Simulation summary

## CCHCHC_ad → 2 CHC_ad on Ir(100)
rev-vdW-DF2 results
remark: this method missed its lab check
transition-state energy relative to the adsorbed reactant: 1.30 eV

## the reaction Al(C2H5)2(acac)* → Al(C2H5)(acac)* + C2H5* on Al/Ru-terminated RuAl(110), acac: acetylacetonate
rev-vdW-DF2 results
remark: this method missed its lab check
transition-state energy relative to the adsorbed reactant: 0.07 eV
E<sub>a</sub>,app (from the gas-phase reactant): -2.47 eV